DFT results

Within PBEsol + Kubo-Greenwood, randomly placed Cu atoms on Ru sites in RuAl [Pm-3m] (6.1 per 100 lattice sites, or 12% of the Ru sites, atoms at rest, averaged over directions) (remark: not checked against measurements) is found to have a ρ_0 of 26.8 μΩ-cm and a ρ_res/c (c = defect concentration) of 4.4 μΩ cm per % of sites.
H(ads) on Mo(110) with an existing CN coverage of 4.6 nm⁻² (1.75 nm² cell) was studied in rev-vdW-DF2, where its minimum adsorbate–surface H–Mo distance equals 1.89 Å.
dissociation of adsorbed AlH(CH₃O) into Al(CH₃O)* and H* on Al-terminated Al₃Ta(110) was studied in r²SCAN+rVV10//rev-vdW-DF2 (remark: the same calculation in rev-vdW-DF2 missed its lab check; the saddle is mainly another motion than the bond's breaking; the top lies below the separated reactants or products), where its barrier height from the adsorbed reactant to the transition state equals 0.88 eV.
Within HSE06 ΔSCF on r²SCAN+rVV10 geometries, a C atom (in C2H2F3O2; bonded to H, 2 O and C) of reacted CF3COOH (turned into C2H2F3O2 (with H from the slab, on Si)) on Si₀.₅Ge₀.₅(100)-(2×1):H with one H per dimer atom (coverage 0.82 per nm²) (remark: one random arrangement of the alloy; other products may be lower) is found to have a C 1s core ionization energy (relative to the vacuum level of the surface with no adsorbate, calibrated using one experimental peak) of 293.32 eV.
Within LAK on r²SCAN geometries, an In atom (bonded to 5 O at 2.07 to 2.31 Å) in a-In–Ga–Zn–O with cation ratio In:Ga:Zn = 2:1:1 (defect-free, quenched sample 4) (remark: such values missed their lab check, which had only other elements; a learned potential made the glass) is found to have a ¹¹⁵In nuclear quadrupole coupling constant (C_Q) of -233 MHz.
The etch step (*O)3Si(NH2) + H2O(g) → (*O)2Si(NH2)(OH) + *OH (H2O breaking the Si-O back bond) on single-silanol-terminated (101) surface of α-cristobalite SiO₂ with a hydroxyl density of 4.9 nm⁻² (1.63 nm² cell) was studied in HSE06-D3(BJ)//r²SCAN+rVV10 (remark: r2SCAN+rVV10 missed its lab check on barriers), where its activation energy from the adsorbed state equals 1.67 eV, its barrier height relative to the separated reactants equals 1.10 eV and its reverse barrier equals 0.56 eV.
Within r²SCAN on r²SCAN+rVV10 geometries, a free-standing (112) slab of tetragonal (P42/nmc) HfO₂ with 8 cation layers (indexed on a 3.6 × 3.6 × 5.2 Å cell, at +3% biaxial strain, bare) (remark: not checked against measurements; the film left that phase as it relaxed, and what it became depends on the search) is found to have a surface excess energy per unit area, averaged over both sides and referenced to the equally strained crystal of 1.361 J/m2, a relative energy (unstrained monoclinic P21/c bulk taken as zero) of 594.4 meV per cation and an absolute difference in E_vac between the top and bottom surfaces of 0.00 eV.
the transition state of the gas-phase ligand exchange WH2Cp2 + Al(CH3)3 → WH(CH3)Cp2 + AlH(CH3)2 (singlet path) was studied in ωB97X-D3(BJ), where its r(Al–H) for the bond being formed equals 1.62 Å and its Al–H Mayer bond order (forming bond) equals 0.65.
Within r²SCAN+rVV10, the reaction GeH4(g) → GeH3* + H* (dissociative adsorption) at the two atoms of one dimer (bare Si and bare Si) on clean Si(001)-2×1, calculated in a cell of four dimers (1.18 nm² cell) (remark: this method missed its lab check on barriers) is found to have an activation energy from the adsorbed state of 0.35 eV, a transition state energy with respect to the isolated reactants of -0.13 eV, a reverse barrier of 2.24 eV and an E_a,overall (largest energy increase from any state to a later one) of 0.35 eV.
a single Ru adatom on Ru(0001) with 1.5% in-plane biaxial tension was studied in r²SCAN+rVV10, where its d(ad–Ru), shortest, most stable site equals 2.37 Å, its adatom height at the lowest-energy site, relative to the outermost atom of the clean surface equals 1.66 Å, its Bader partial charge at the energetically preferred site equals -0.05 e, its abs(m_s) of the adatom from Hirshfeld partitioning, lowest-energy adsorption site equals 0.83 μB and its ΔE(hcp − fcc) equals -0.404 eV.
Within r²SCAN-D4//ωB97X-D3(BJ), the vapor-phase elimination of atomic I from SnFI₃ to give SnFI₂ (remark: not checked against measurements) is found to have a bond strength (BDE, 0 K) of 2.23 eV.
Within HSE06-D3(BJ)//r²SCAN+rVV10, the etch step (*N)2SiF2 + H2S(g) → (*N)SiF2(SH) + *NH (H2S breaking the Si-N back bond; once the site has reacted with 1 HF; the site also has a dative bond to *NH2) on β-Si₃N₄(0001) with NH₂ and NH coverages of 6.0 and 6.0 nm⁻² (1.50 nm² cell) (remark: not checked against measurements; other bonds change too) is found to have a ΔE_r for the best of the sites examined (separated reactants to product) of -0.57 eV.